Simulation summary

| Formula | Symmetry | System | Method | Mean atomic volume [Å³ per atom] |
|---|---|---|---|---|
| Al₄PAs₂Sb | #160 | uniaxial strain ε = +1% along [0001] | SOGGA | 23.7 |
| SrMo₂SiGeC | #99 | - | BEEF-vdW | 17.1 |